Formula  Space group  System  Method  Remark  Result
Ge1 O5 W1  Amm2  -  PBEsol  -  density of states within about 0.2 eV of the Fermi level 0.120 states/eV per atom
B1 Ga1 N1 Sb1  R3m  under 3 GPa  LAK  -  density of states within about 0.2 eV of the Fermi level 0.091 states/eV per atom
AgInCuSn  Pmn21  -  r2SCAN  -  density of states within about 0.2 eV of the Fermi level 0.343 states/eV per atom
As2 Sc1 V1  R-3m  under biaxial strain of +1.6% in the (0001) plane  r2SCAN  -  density of states within about 0.2 eV of the Fermi level 0.782 states/eV per atom; mean Fermi velocity 2.261 10⁵ m/s; spin polarisation near the Fermi level 85.09 %; largest spin moment on one atom 1.989 μB
Al1 As1 Ga1 N1  Pmm2  uniaxially strained by +0.75% along [100]  LDA  doubtful  density of states within about 0.2 eV of the Fermi level 0.156 states/eV per atom
Fe1 In2 Mn1 O6  P-6m2  (0001) plane strained biaxially by +3%, remaining dimensions unchanged  PBEsol  doubtful  density of states within about 0.2 eV of the Fermi level 0.141 states/eV per atom; spin polarisation near the Fermi level -10.67 %; energy relative to the unstrained cell 24.45 meV/atom
Pd2 Si3  P-3m1  -  LDA (VWN)  -  density of states within about 0.2 eV of the Fermi level 0.479 states/eV per atom
Co1 Fe2 Pt5  P4/mmm  -  PBEsol  doubtful  density of states within about 0.2 eV of the Fermi level 0.771 states/eV per atom
ordered Sn0.3Ge0.6Si0.1  R3m  under biaxial strain of +1% in the (0001) plane  TPSS  -  density of states within about 0.2 eV of the Fermi level 0.043 states/eV per atom
NbPbPCl  -  sheet  PBE  doubtful  density of states within about 0.2 eV of the Fermi level 0.324 states/eV per atom
In1 Pd1  R-3m  -  r2SCAN+rVV10  -  density of states within about 0.2 eV of the Fermi level 0.378 states/eV per atom; mean Fermi velocity 8.713 10⁵ m/s
ZrSiTe (zirconium silicon telluride)  P4/nmm  -  LDA  -  density of states within about 0.2 eV of the Fermi level 0.254 states/eV per atom